Computed values

## C4H6CdClN3O3S (space group P-1, #2)
r2SCAN with spin–orbit coupling results
valence-band spin splitting Δv: 0.00 meV
coefficient α of the SOC-induced valence-band spin splitting: 0.00 eV Å
SOC-induced conduction-band spin splitting: 0.00 meV
conduction band spin splitting parameter αc: 0.00 eV Å

## ordered HfI1.5Br1.5 (space group P-62m, #189)
r2SCAN with spin–orbit coupling results
valence-band spin splitting Δv: 0.00 meV
coefficient α of the SOC-induced valence-band spin splitting: 0.07 eV Å
SOC-induced conduction-band spin splitting: 7 meV
conduction band spin splitting parameter αc: 0.09 eV Å

## WMo2Te4Se2 (space group P3m1, #156)
r2SCAN with spin–orbit coupling results
valence-band spin splitting Δv: 8 meV
SOC-induced conduction-band spin splitting: 19 meV

## C14H17N3O5 (space group P-1, #2)
r2SCAN with spin–orbit coupling results
valence-band spin splitting Δv: 0.00 meV
coefficient α of the SOC-induced valence-band spin splitting: 0.00 eV Å
SOC-induced conduction-band spin splitting: 0.00 meV
conduction band spin splitting parameter αc: 0.00 eV Å

## La2Ti4O11 (space group C2/c, #15)
r2SCAN with spin–orbit coupling results
valence-band spin splitting Δv: 0.00 meV
coefficient α of the SOC-induced valence-band spin splitting: 0.00 eV Å
SOC-induced conduction-band spin splitting: 0.00 meV
conduction band spin splitting parameter αc: 0.00 eV Å

## La2Se2S (space group Cmc21)
r2SCAN with spin–orbit coupling results
valence-band spin splitting Δv: 0.00 meV
coefficient α of the SOC-induced valence-band spin splitting: 0.08 eV Å
SOC-induced conduction-band spin splitting: 0.00 meV

## KAuBr2Cl2 (space group C2/c, #15)
r2SCAN with spin–orbit coupling results
valence-band spin splitting Δv: 0.00 meV
coefficient α of the SOC-induced valence-band spin splitting: 0.00 eV Å
SOC-induced conduction-band spin splitting: 0.00 meV
conduction band spin splitting parameter αc: 0.00 eV Å

## CsRhTe2 (space group R-3m)
r2SCAN with spin–orbit coupling results
valence-band spin splitting Δv: 0.00 meV
coefficient α of the SOC-induced valence-band spin splitting: 0.00 eV Å
SOC-induced conduction-band spin splitting: 0.00 meV
conduction band spin splitting parameter αc: 0.00 eV Å

## C12H14Cl2N4Pd2 (space group P2_1/c, #14)
r2SCAN with spin–orbit coupling results
valence-band spin splitting Δv: 0.00 meV
coefficient α of the SOC-induced valence-band spin splitting: 0.00 eV Å
SOC-induced conduction-band spin splitting: 0.00 meV
conduction band spin splitting parameter αc: 0.00 eV Å

## NaYTiO4 (space group Pbcm, #57)
r2SCAN with spin–orbit coupling results
valence-band spin splitting Δv: 0.00 meV
coefficient α of the SOC-induced valence-band spin splitting: 0.00 eV Å
SOC-induced conduction-band spin splitting: 0.00 meV
conduction band spin splitting parameter αc: 0.00 eV Å

## C10H9BrCuNS (space group P-1)
r2SCAN with spin–orbit coupling results
valence-band spin splitting Δv: 0.00 meV
coefficient α of the SOC-induced valence-band spin splitting: 0.00 eV Å
SOC-induced conduction-band spin splitting: 0.00 meV
conduction band spin splitting parameter αc: 0.00 eV Å

## Ba3B2N4 (space group P212121)
r2SCAN with spin–orbit coupling results
valence-band spin splitting Δv: 10 meV
SOC-induced conduction-band spin splitting: 0.00 meV